{"formula": "m-HfO2", "case": "(Si_Hf–Sn_Hf) defect complex, charge +1, C1 symmetry, atom: the defect's Si, with 4 O as neighbours", "xc": "r2SCAN", "single-atom (Einstein) wavenumber (stiffest axis, with all other atoms held) [cm-1]": 661, "single-atom (Einstein) wavenumber (middle axis, with all other atoms held) [cm-1]": 610, "single-atom (Einstein) wavenumber (softest axis, with all other atoms held) [cm-1]": 507}
{"formula": "4H-SiC", "case": "(V_Si–H_i) defect complex, 4H polytype, charge -2, C1 but nearly Cs symmetry, atom: the defect's H, with 1 C as neighbours", "xc": "r2SCAN", "single-atom (Einstein) wavenumber (stiffest axis, with all other atoms held) [cm-1]": 2854, "single-atom (Einstein) wavenumber (middle axis, with all other atoms held) [cm-1]": 986, "single-atom (Einstein) wavenumber (softest axis, with all other atoms held) [cm-1]": 916}
{"formula": "wurtzite ZnO", "sg": "P63mc", "case": "interstitial H next to interstitial H, charge 0, C3v symmetry, atom: the other of the defect's two H, with 1 H as neighbours", "xc": "r2SCAN", "single-atom (Einstein) wavenumber (stiffest axis, with all other atoms held) [cm-1]": 3085, "single-atom (Einstein) wavenumber (middle axis, with all other atoms held) [cm-1]": 579, "single-atom (Einstein) wavenumber (softest axis, with all other atoms held) [cm-1]": 575}
{"formula": "sinoite (Si2N2O)", "case": "point defect F_O, charge +1, Cs symmetry, atom: the defect's F, with 2 Si as neighbours", "xc": "RPBE at r2SCAN's lattice", "single-atom (Einstein) wavenumber (stiffest axis, with all other atoms held) [cm-1]": 444}